At the r2SCAN with HSE06 band edges level, H on C's site in 3C-SiC (space group F-43m) (in the growth that favours it most) (remark: further charges may be stable) shows a formation energy with Fermi level in mid gap of 4.07 eV.

According to r2SCAN with HSE06 band edges, O-site C in cubic perovskite SrSiO<sub>3</sub> (at the chemical potential limit most favorable to the defect) (remark: further charges may be stable) has a formation energy with Fermi level in mid gap of 3.97 eV.

According to r2SCAN+rVV10 with HSE06 band edges, a Zn vacancy in magnesium zinc telluride (Mg<sub>2</sub>ZnTe<sub>3</sub>) (space group Cc, No. 9) (at the chemical potential limit most favorable to the defect) has a formation energy with Fermi level in mid gap of 1.04 eV.

According to r2SCAN+rVV10 with HSE06 band edges, a H interstitial in bismuthinite (Bi<sub>2</sub>S<sub>3</sub>) (at the chemical potential limit most favorable to the defect) has a formation energy with Fermi level in mid gap of 0.53 eV.

At the r2SCAN+rVV10 with HSE06 band edges level, an In vacancy in HgIn<sub>4</sub>As<sub>4</sub>Se (space group R3m, No. 160) (Wyckoff position 3a at (0, 0, 0.6), chemical potentials most favourable to the defect) shows a formation energy with Fermi level in mid gap of 2.24 eV.

According to r2SCAN with HSE06 band edges, a F interstitial in Ba<sub>3</sub>NF<sub>3</sub> (space group P2<sub>1</sub>/m, No. 11) (equilibrated with the crystal's decomposition phases) (remark: further charges may be stable) has a formation energy with Fermi level in mid gap of 1.02 eV.

At the r2SCAN with HSE06 band edges level, a Pd vacancy in BaPd(SO<sub>4</sub>)<sub>2</sub> (space group C2/m, No. 12) (at the chemical potential limit most favorable to the defect) (remark: further charges may be stable) shows a formation energy with Fermi level in mid gap of 1.31 eV.

According to r2SCAN+rVV10 with HSE06 band edges, an As vacancy in lithium barium arsenide (LiBaAs) (space group P-6m2, No. 187) (at the chemical potential limit most favorable to the defect) (remark: further charges may be stable) has a formation energy with Fermi level in mid gap of 0.28 eV.

At the r2SCAN with HSE06 band edges level, Li on Zn's site in Ag2ZnGeSe4 (space group I-4) (in the growth that favours it most) shows a formation energy with Fermi level in mid gap of 0.17 eV.

At the r2SCAN+rVV10 with HSE06 band edges level, C on As's site in K2GeAs2 (space group Ibam) (in the growth that favours it most) shows a formation energy with Fermi level in mid gap of 3.06 eV.

At the r2SCAN with HSE06 band edges level, Cl on O's site in Ag3BiO3 (space group I41) (site 8b at 0.04 0.28 0.65, in equilibrium with the phases into which the crystal would decompose) (remark: further charges may be stable) shows a formation energy with Fermi level in mid gap of 1.78 eV.

According to r2SCAN with HSE06 band edges, Zr on Y's site in Y4Hf3O12 (space group P-1) (site 2i at 0.11 0.13 0.4, in the growth that favours it most) (remark: further charges may be stable) has a formation energy with Fermi level in mid gap of -1.09 eV.